| Compound | Space group | Case | Theory | Remark | Result |
|---|---|---|---|---|---|
| 4H-silicon carbide | - | C–F complex (CSi–FC), at the h site of Si and the k site of C, spin moment 1 μB in charge state +2 and 0 μB in charge state +1 | HISS | may be a broken-symmetry spin state; such values missed their lab check | Franck–Condon shift d_FC in charge state +2, from the geometry of charge state +1 0.75 eV; Franck–Condon shift d_FC in charge state +1, from the geometry of charge state +2 0.54 eV |
| bond-breaking step CH3CH(CH3)OH* → CH3C(CH3)OH* + hydrogen adatom on ruthenium (0001) with a preadsorbed CH3 density of 5.9 nm⁻² | - | surface cell area 1.02 nm² | RPBE//rev-vdW-DF2 | the reactant is unbound in this method, so this means little | activation energy (E_a) relative to the adsorbed reactant state 1.74 eV |
| amorphous oxide of In and Zn in the atomic ratio 1:5 | - | O atom (bonded to 1 In and 3 Zn; 3.13 Å from the defect) at an O vacancy (charge 0; the missing O was bonded to 1 In and 3 Zn; nearest metals Zn at 1.5 Å, Zn at 2.0 Å, Zn at 2.4 Å, In at 2.5 Å and Zn at 3.1 Å) | LAK on r2SCAN geometries | such values missed their lab check; a learned potential made the glass | C_Q(¹⁷O) 1.88 MHz |
| bromine-terminated silicon (100) in the 2×1 reconstruction (one Br at each end of every dimer) | - | one impact of a neutral 50 eV Ar atom, incident along the surface normal, aim point 0.1 Å from the topmost Si, trajectory 0.77 Å from Br (2.1 Å above the top) and 0.10 Å from a top Si, T = 0 K, depth measured down from the topmost host atom (negative above) | r2SCAN molecular dynamics | one trajectory, not a mean | projectile nearest-neighbour distance after 0.8 fs 3.85 Å; projectile nearest-neighbour distance after 5 fs 3.22 Å; projectile nearest-neighbour distance after 9.2 fs 2.60 Å; projectile nearest-neighbour distance after 13.5 fs 2.00 Å; projectile nearest-neighbour distance after 18.2 fs 1.51 Å; projectile nearest-neighbour distance after 20.7 fs 1.45 Å |
| 3C-gallium phosphide | - | Mg–vacancy complex (MgGa–VP), charge 0, atom: Ga with 3 P at 2.38 to 2.41 Å, 2.1 Å from the defect | r2SCAN ΔSCF | such values missed their lab check, which had only other elements; one k-point can split like atoms by about 0.3 eV | Ga 2p core-level shift relative to the perfect crystal -0.11 eV; initial-state Ga 2p binding-energy shift with respect to the pristine crystal 0.13 eV; core-hole screening component of the gallium 2p XPS chemical shift vs. the defect-free crystal -0.24 eV |
| an extra Ga atom in amorphous Y2O3 | - | charge +3, mean over cells | HSE06 on r2SCAN geometries | not checked against measurements; a learned potential made the glass | barrier for 10 Å migration out of its deepest site 4.35 eV |
| rutile GeO2 | P42/mnm | interstitial Zn | DD-RSH-CAM + a hydrogenic model with r2SCAN's band mass | a lower state may be missing; the host's gap may be too wide; this method missed its lab check | (+1/+2) thermodynamic transition level above the valence band edge 5.11 eV; (+1/+2) thermodynamic transition level below the conduction band edge 0.09 eV; (0/+1) thermodynamic transition level above the valence band edge 5.17 eV; (0/+1) thermodynamic transition level below the conduction band edge 0.02 eV |
| amorphous In-Ga-Zn oxide (In:Ga:Zn = 5:1:6) | - | Zn atom (bonded to 5 O; 3.64 Å from the defect) at interstitial H (charge -1; as H on metal; nearest metals In at 1.8 Å, In at 1.9 Å, In at 2.8 Å, Ga at 3.1 Å and In at 3.5 Å) | LAK on r2SCAN geometries | such values missed their lab check; a learned potential made the glass; usually not the lowest form at this charge; includes a lasting rearrangement of the glass | nuclear quadrupole coupling constant C_Q of ⁶⁷Zn -29.9 MHz |
| clean aluminum (111) surface | - | ordered monolayer of the phosphonic acid C10H6F17O3P (R-PO(OH)2 → RPO3* + H2, R = 1H,1H,2H,2H-perfluorodecyl), 1-molecule cell, 3.63 molecules/nm² | r2SCAN+rVV10 on rev-vdW-DF2 geometries | not checked against measurements; a thicker slab binds a little more weakly | energy of reaction per attached molecule starting from the unfunctionalised substrate and the gas (negative if downhill) -4.19 eV |
| a Ge vacancy near the interface of SiO2 on Si0.75Ge0.25(110) strained to Si | - | 2.8 Å into the Si0.75Ge0.25 from interface 1, at a site bonded to 4 Si | HSE06 | one site in one model | integrated spin density in charge state -2 0.00 Bohr magnetons; shortest Si-Si distance across the vacancy in charge state -2 2.73 Å |
| gas-phase reaction Hf(MeCp)2(CH3)2 + Si(OH)(CH3)(OSiH3)2 → Hf(OSi(CH3)(OSiH3)2)(MeCp)2(CH3) + CH4 | - | second reactant: a molecular model of a silanol beside a methyl; surface modeled: a low-k organosilicate | transition-state theory with Eckart tunneling on PBE0-D3(BJ)//ωB97X-D3(BJ) | not checked against measurements; overstated, as the saddle lies below the reactants | log₁₀ of the second-order rate constant (cm³ molecule⁻¹ s⁻¹) in the infinite-pressure limit at 100 °C -18.3; log₁₀ of the second-order rate constant (cm³ molecule⁻¹ s⁻¹) in the infinite-pressure limit at 200 °C -18.3; log₁₀ of the second-order rate constant (cm³ molecule⁻¹ s⁻¹) in the infinite-pressure limit at 300 °C -18.4; log₁₀ of the second-order rate constant (cm³ molecule⁻¹ s⁻¹) in the infinite-pressure limit at 400 °C -18.4 |
| CHF3 adsorbed on bare TiN(111), ending in Ti | - | coverage 1.08 per nm², intact | vdW-DF2 | - | shortest interfacial F-Ti bond, adsorbate F to substrate Ti 2.52 Å |
| OH-terminated amorphous SiO2 (4.1 OH nm⁻²) | - | reaction O-H* + O-Al(NMe2)2* → (O)2Al(NMe2)* + HNMe2 (later ligand exchange; following O-H* + Al(NMe2)3 → O-Al(NMe2)2* + HNMe2; the grafted Al is bonded to one O and one OH of the surface), 1.45 nm² supercell | r2SCAN+rVV10 | may be largely strain; one patch of a glass that a learned potential made | zero-point correction to ΔE_rxn to the separated products -0.01 eV |
| hexagonal gallium nitride | - | F–Sc complex (FN–ScGa), net magnetization 0 μB (q = +2), 1 μB (q = +1) | r²SCAN | one charge is never the lowest (negative U); one vibration describes it poorly; such barriers missed their lab check, and real ones can be far lower | ΔE_b for hole capture, q = +1 (classical, from potential energy curves along the configuration coordinate) 0.14 eV |
| ordered Hf0.5Zr0.5O2 | Pc, no. 7 | Ta–H complex (Ta_{Hf}–H_{i}), polar orthorhombic phase, alternating Hf/Zr (001) layers, charge state +1, S = 1/2, approximately C1 symmetry | PBEsol on HSE06 geometries | this charge is never the stable one | spin population summed over all H atoms 0.02 electrons; spin population summed over all Hf atoms 0.03 electrons; spin population summed over all O atoms 0.25 electrons; spin population summed over all Ta atoms 0.54 electrons; spin population summed over all Zr atoms 0.16 electrons |
| ZnO with dual cation substitution by Na (8.33%) and Y (8.33%) in the layered-hexagonal (h-BN-type) phase, layers held planar | - | relaxed lattice parameters and positions (zero stress), one Zn40Na4Y4O48 SQS, no configurational averaging | r2SCAN+rVV10 | - | effective CN of O 4.2; mean O bond length 2.047 Å |
| As vacancy near the interface of pseudomorphic In0.5Al0.5As on In0.5Ga0.5As(001) | - | 8.1 Å from interface 2 on the In0.5Al0.5As side, at a site with 2 Al and 2 In nearest neighbours | TASK | one site in one model; shallow levels aren't counted | charge state with minimum formation energy at the In0.5Ga0.5As VBM 1 e; equilibrium charge state with E_F at the conduction band edge of In0.5Ga0.5As -1 e |
| first intermediate in the aqueous cleavage of the Sn-O bond of Sn(OH)3-OZn(OH)(H2O)2 (a cluster model of an oxide of In, Ga, Zn or Sn, such as IGZO or ITO) by HF with H3O⁺ | - | 3 further explicit waters, etchant at 1 mol/L, its parts already together, a path on which the metal first binds the new group; at this point: with the bond whole and a new group other than water on the metal | ωB97M-V/SMD//B3LYP-D4 | - | bond order (Wiberg) of the Sn–O linkage to the departing fragment 0.50 |
| α-germanium | - | interstitial As atom (As_{i}), defect charge of -1 | PBEsol (partly with r2SCAN force constants) + T-matrix | not checked against measurements; from a small supercell, whose images affect the defect strongly; the host's gap nearly or wholly closes in this functional | lowest phonon scattering resonance frequency (sharp or broad) from phase-shift analysis 1.3 THz |
| amorphous oxide of Ga and Zn in the atomic ratio 1:1 | - | Zn atom (bonded to 4 O; 3.62 Å from the defect) at an O vacancy holding one H (charge +1; as H on metal; the missing O was bonded to 2 Ga and 1 Zn; nearest metals Zn at 1.9 Å, Ga at 2.0 Å, Ga at 3.1 Å, Zn at 3.3 Å and Zn at 3.5 Å) | r²SCAN | not checked against measurements; a learned potential made the glass; without the cell's charged background, about 0.2 eV higher per unit of positive charge; with the core hole its sign may differ | initial-state contribution to the Zn 1s binding energy shift from the average over Zn atoms in the defect-free film 0.01 eV; initial-state Zn 1s core-level binding energy shift relative to the same atom in the defect-free structure 0.02 eV |
| diffusion of the pair of substitutional Mg and a vacancy on Al sites along the Σ5 (210)[001] symmetric tilt grain boundary in L12 Al3Sc | - | - | r²SCAN | not checked against measurements | barrier height for diffusive migration along [001] 0.96 eV; barrier height for diffusive migration along [1-20] 1.12 eV; lowest-direction migration energy relative to bulk -0.14 eV; migration barrier in the easiest direction minus the bulk's, plus the segregation energy -1.22 eV |
| Si0.5Ge0.5(100)-(2×1), with one H on each dimer atom, then modified (added O: 13.1 per nm²) | - | recoil ejection of H from the surface, kick along the outward normal to the H atom, which has 1 H-O bond to the surface and is outermost, 1.22 nm² cell at 0 K, one trajectory after a recoil of 6.822 eV | r2SCAN molecular dynamics | - | local magnetic moment in the atomic spheres of the H at 1.53 fs 0.00 Bohr magnetons; local magnetic moment in the atomic spheres of the H at 3.34 fs 0.00 Bohr magnetons; local magnetic moment in the atomic spheres of the H at 6.22 fs 0.22 Bohr magnetons; local magnetic moment in the atomic spheres of the H at 12.96 fs 0.36 Bohr magnetons |
| a-InGaZnO4 (6.9 OH/nm²) | - | band of the rock of CH3 bonded to C (mixed with the O-C stretch of CH2 bonded to C and O; C-C stretch of CH3 bonded to C; the 2nd highest in wavenumber of 3 such; 3 modes per cell) at the reacting site after the step O-H* + Si(OEt)4 → O-Si(OEt)3* + EtOH, cell area 1.2 nm² | PBEsol | not checked against measurements; one small patch, and a learned potential made the glass; the product may have lower forms; rough, from few k-points | IR intensity per cell summed over both in-plane directions 300 km/mol |
| amorphous oxide of Ga and Zn in the atomic ratio 1:5 | - | Ga atom (with a share of the trapped electrons; neighbours O at 1.88, 1.89 and 1.97 Å; nearest metal Zn at 2.38 Å; 4.63 Å from the defect) at an O vacancy holding one H (charge -1; as H on metal; the missing O was bonded to 1 Ga and 3 Zn; nearest metals Ga at 1.7 Å, Zn at 1.8 Å, Zn at 2.3 Å, Zn at 2.6 Å and Zn at 3.1 Å) | r2SCAN ΔSCF | not checked against measurements; a learned potential made the glass; it may ionize in a larger cell; metals trap two of the electrons, and in HSE06 such forms are almost never as stable as charge +1; without the cell's charged background, about 0.2 eV higher per unit of positive charge | Ga 2p binding energy relative to the average for gallium in the defect-free film -0.86 eV |